Computed values

r2SCAN+rVV10 shifted to the HSE06 gap predicts that AuSBr in P2₁/c, No. 14 has a refractive index for 589 nm light polarised at an angle of 32° to the a-axis of 3.38, a refractive index for 589 nm light polarised parallel to the b-axis of 4.29 and a 589 nm refractive index for polarization 15° off the c-axis of 4.96.
r2SCAN+U shifted to the HSE06 gap predicts that AlVO3 in P21/m has a refractive index approximately perpendicular to (001) at a wavelength of 589 nm of 1.86, a refractive index at 589 nm in a direction 7° from the b axis of 1.95 and a refractive index for 589 nm light polarised at an angle of 8° to the a-axis of 1.95.
r2SCAN shifted to the HSE06 gap gives Rb₃Pt₂O₄ in Cmcm, No. 63 an index of refraction along a at a wavelength of 589 nm of 2.14, a refractive index for 589 nm light polarised parallel to the b-axis of 1.80 and a real part of the refractive index for E ∥ c at 589 nm of 0.02.
r2SCAN+rVV10 shifted to the HSE06 gap predicts that PbCe₂Cl₂ in P3̄m1, No. 164 has a refractive index at 589 nm (E ⊥ c) of 2.09 and a real part of the refractive index for E ∥ c at 589 nm of 3.34.
r2SCAN shifted to the HSE06 gap predicts that K₂RuOF₄ in Pbam, No. 55 has an index of refraction along a at a wavelength of 589 nm of 1.60, a refractive index for 589 nm light polarised parallel to the b-axis of 1.58 and a real part of the refractive index for E ∥ c at 589 nm of 3.86.
r2SCAN+rVV10 shifted to the HSE06 gap gives Ca₃Y₂UAs₆ in C2/m, No. 12 a refractive index approximately perpendicular to (001) at a wavelength of 589 nm of 4.50, a refractive index for 589 nm light polarised parallel to the b-axis of 4.98 and a refractive index for 589 nm light polarised at an angle of 7° to the a-axis of 5.09.
r2SCAN shifted to the HSE06 gap + SOC predicts that TlTaO3 in P-31c has a refractive index at 589 nm (E ⊥ c) of 2.31 and a real part of the refractive index for E ∥ c at 589 nm of 2.26.
r2SCAN shifted to the HSE06 gap predicts that K₂NaAlO₃ in Cmme, No. 67 has an index of refraction along a at a wavelength of 589 nm of 1.63, a refractive index for 589 nm light polarised parallel to the b-axis of 1.62 and a real part of the refractive index for E ∥ c at 589 nm of 1.61.
r2SCAN+rVV10 shifted to the HSE06 gap gives Tl₄Ce₃S₈ in R3̄m, No. 166 a refractive index at 589 nm (E ⊥ c) of 3.06 and a real part of the refractive index for E ∥ c at 589 nm of 3.03.
r2SCAN+rVV10 shifted to the HSE06 gap predicts that TlGdSeS in R3m, No. 160 has a refractive index at 589 nm (E ⊥ c) of 2.88 and a real part of the refractive index for E ∥ c at 589 nm of 2.95.
r2SCAN+rVV10 shifted to the HSE06 gap gives SrBi₃O₄I₃ in I4mm, No. 107 a refractive index at 589 nm (E ⊥ c) of 2.82 and a real part of the refractive index for E ∥ c at 589 nm of 2.68.
r2SCAN+rVV10 shifted to the HSE06 gap predicts that Rb₂SnTe₅ in I4/mcm, No. 140 has a refractive index at 589 nm (E ⊥ c) of 2.60 and a real part of the refractive index for E ∥ c at 589 nm of 3.24.
r2SCAN+U shifted to the HSE06 gap predicts that Na₂U₂O₅F₂ in I4/mmm, No. 139 has a refractive index at 589 nm (E ⊥ c) of 1.89 and a real part of the refractive index for E ∥ c at 589 nm of 1.78.
r2SCAN shifted to the HSE06 gap predicts that Cu₁₀Te₄S₁₃ in Cm, No. 8 has a refractive index for 589 nm light polarised at an angle of 49° to the a-axis of 3.44, a refractive index for 589 nm light polarised parallel to the b-axis of 3.76 and a 589 nm refractive index for polarization 15° off the c-axis of 3.97.
r2SCAN+rVV10 shifted to the HSE06 gap gives BiOAt in P4/nmm, No. 129 a refractive index at 589 nm (E ⊥ c) of 3.42 and a real part of the refractive index for E ∥ c at 589 nm of 2.94.
r2SCAN+U shifted to the HSE06 gap predicts that LaCrTiO₆ in P3̄1c, No. 163 has a refractive index at 589 nm (E ⊥ c) of 3.03 and a real part of the refractive index for E ∥ c at 589 nm of 2.76.
r2SCAN shifted to the HSE06 gap predicts that LaSbO4 in C2/c has a refractive index for 589 nm light polarised parallel to the b-axis of 1.98, a refractive index approximately perpendicular to (001) at a wavelength of 589 nm of 1.98 and a refractive index for 589 nm light polarised at an angle of 8° to the a-axis of 2.02.
r2SCAN shifted to the HSE06 gap gives Cs₂KMn(CN)₆ in P2₁/c, No. 14 a 589 nm refractive index for polarization 17° off the c-axis of 1.61, a refractive index for 589 nm light polarised parallel to the b-axis of 1.61 and a refractive index for 589 nm light polarised at an angle of 51° to the a-axis of 1.62.